Sr$_2$ZnPBi in Cmc2$_1$, #36, tellurium substituting for phosphorus (Te$_{P}$), 16.7% Te by vdW-DF3-opt1 → computed energy gap between occupied and unoccupied states 0.000 eV
InGa$_5$As$_4$Sb$_2$ in P3m1, #156, neutral arsenic-on-gallium antisite (As$_{Ga}$) (site 2 of 5), 36-atom cell by r²SCAN0 → computed energy gap between occupied and unoccupied states 0.000 eV
Ba3In2O5Cl2 in I4/mmm, S substituting for Cl, 1 in 4 by DD-RSH-CAM → computed energy gap between occupied and unoccupied states 0.000 eV, total spin moment m$_s$ of the cell 1 μ_B, highest spin magnetic moment among all atomic sites 0.393 μ_B
MnGa$_2$S$_3$Te in P1, #1, zinc substituting for gallium (Zn$_{Ga}$) (site 1 of 2), 1 in 10 by PBE0 → computed energy gap between occupied and unoccupied states 1.647 eV, total spin moment m$_s$ of the cell 24 μ_B, highest spin magnetic moment among all atomic sites 4.485 μ_B
Ta3VN4 in P-6m2, neutral Ta vacancy (site 2 of 2), 32-atom cell by r²SCAN+D3(BJ)-ATM → computed energy gap between occupied and unoccupied states 0.000 eV
wolframite-type scandium orthotantalate, palladium substituting for scandium (Pd$_{Sc}$), 1 in 4 by DD-r²SCANH → computed energy gap between occupied and unoccupied states 1.950 eV, total spin moment m$_s$ of the cell 1 μ_B, highest spin magnetic moment among all atomic sites 0.684 μ_B
In$_5$Ga$_3$As$_4$Sb$_4$ in P1, #1, neutral gallium-on-indium antisite (Ga$_{In}$) (site 2 of 5), 32-atom cell by HSE06 → computed energy gap between occupied and unoccupied states 0.026 eV
InGa3P3Sb in Pm, neutral In-on-P antisite (next to 4 Ga), 32-atom cell by r²SCAN → computed energy gap between occupied and unoccupied states 0.000 eV
beta-MoSi2 in P6222, Sn substituting for Si, 5.56% Sn by r²SCAN+SOC → computed energy gap between occupied and unoccupied states 0.057 eV
rhombohedral Mg2CoWO6 in R3 by PBEsol → computed energy gap between occupied and unoccupied states 0.239 eV
ordered Sn$_{0.375}$Ge$_{0.25}$Si$_{0.375}$ in P3m1, #156, neutral germanium vacancy (V$_{Ge}$) (next to 4 Si), 32-atom cell by optPBE-vdW → computed energy gap between occupied and unoccupied states 0.000 eV
BeSiSb$_2$ in I$\bar{4}$2d, #122, germanium substituting for silicon (Ge$_{Si}$), 25% Ge by PBEsol → computed energy gap between occupied and unoccupied states 0.074 eV
Ba$_3$SnO in Imma, #74, phosphorus substituting for oxygen (P$_{O}$), 12.5% P by SOGGA → computed energy gap between occupied and unoccupied states 0.000 eV
tetragonal lead(II) titanate in P4mm, #99, rhodium substituting for lead (Rh$_{Pb}$), 1 in 8 by HSE06 → computed energy gap between occupied and unoccupied states 2.155 eV, total spin moment m$_s$ of the cell 1 μ_B, highest spin magnetic moment among all atomic sites 0.840 μ_B
CdHg$_5$STe$_5$ in Cm, #8, neutral interstitial hydrogen atom (H$_{i}$), 36-atom cell by LDA → computed energy gap between occupied and unoccupied states 0.000 eV
chalcopyrite magnesium germanium diphosphide, platinum substituting for magnesium (Pt$_{Mg}$), 1 in 8 by M06-SX → computed energy gap between occupied and unoccupied states 0.962 eV
ordered WSe$_{0.75}$Te$_{1.25}$ in P3m1, #156, arsenic substituting for tellurium (As$_{Te}$) (site 3 of 5), 1 in 15 by r²SCAN+rVV10 → computed energy gap between occupied and unoccupied states 0.000 eV
Sn$_2$Ge$_3$S$_2$Se$_3$ in Cm, #8, neutral germanium-on-selenium antisite (Ge$_{Se}$) (site 3 of 3), 30-atom cell by HSE06 → computed energy gap between occupied and unoccupied states 0.000 eV
In$_2$GaAlSb$_4$ in P$\bar{4}$m2, #115 by PBEsol → computed energy gap between occupied and unoccupied states 0.039 eV
InGaAlSb3 in Pm, Pb substituting for Al (site 2 of 2), 1 in 4 by mTASK → computed energy gap between occupied and unoccupied states 0.000 eV
CuHgF$_5$ in P$\bar{1}$, #2, bromine substituting for fluorine (Br$_{F}$) (next to 2 Cu), 1 in 20 by HSE06 → computed energy gap between occupied and unoccupied states 1.981 eV, total spin moment m$_s$ of the cell 0.000 μ_B, highest spin magnetic moment among all atomic sites 1.277 μ_B
Ag$_3$AuSe$_2$ in R32, #155, zinc substituting for gold (Zn$_{Au}$), 1 in 4 by HSE06 → computed energy gap between occupied and unoccupied states 0.000 eV
CsRbMgSn in Amm2, #38, neutral magnesium vacancy (V$_{Mg}$), 32-atom cell by r²SCAN → computed energy gap between occupied and unoccupied states 0.181 eV
Fr2Ga3 in Fmmm, In substituting for Ga (5-fold site), 1 in 18 by PBEsol → computed energy gap between occupied and unoccupied states 0.000 eV
silver sesquioxide (Ag$_2$O$_3$) in Fdd2, #43, selenium substituting for silver (Se$_{Ag}$), 25% Se by BLYP → computed energy gap between occupied and unoccupied states 0.000 eV
Sb4Te3 in R-3m, V substituting for Sb (6-fold site), 1 in 16 by HSE06 (remark: doubtful: the moment doesn't fit the electron count, so bands are partly filled on this k-mesh) → computed energy gap between occupied and unoccupied states 0.000 eV, total spin moment m$_s$ of the cell 2.75 μ_B, highest spin magnetic moment among all atomic sites 2.613 μ_B
SrBi$_2$O$_4$ in C2/m, #12, arsenic substituting for oxygen (As$_{O}$) (site 3 of 4), 1 in 16 by HSE06+D3(BJ) → computed energy gap between occupied and unoccupied states 0.993 eV, total spin moment m$_s$ of the cell 1 μ_B, highest spin magnetic moment among all atomic sites 0.468 μ_B
Cu2CdSnTe4 in I-42m, Mn substituting for Cd, 1 in 4 by HSE06 → computed energy gap between occupied and unoccupied states 0.616 eV, total spin moment m$_s$ of the cell 4.999 μ_B, highest spin magnetic moment among all atomic sites 4.474 μ_B
FePSe in P2$_1$/c, #14 by HSE06 (remark: doubtful: the cells may differ in a second way, such as a distortion that only some of them made, so their differences needn't come from the stated change) → computed energy gap between occupied and unoccupied states 1.180 eV
In$_5$GaAs$_2$Sb$_4$ in P1, #1, nitrogen substituting for arsenic (N$_{As}$), 1 in 6 by GAM → computed energy gap between occupied and unoccupied states 0.000 eV
MgMn$_2$SnO$_6$ in R3, #146 by HISS → computed energy gap between occupied and unoccupied states 1.745 eV, highest spin magnetic moment among all atomic sites 4.288 μ_B
Li$_4$Ti$_5$O$_{12}$ in C2/c, #15, gallium substituting for titanium (Ga$_{Ti}$) (site 1 of 3), 1 in 10 by DD-r²SCANH → computed energy gap between occupied and unoccupied states 3.428 eV, total spin moment m$_s$ of the cell 1 μ_B, highest spin magnetic moment among all atomic sites 0.736 μ_B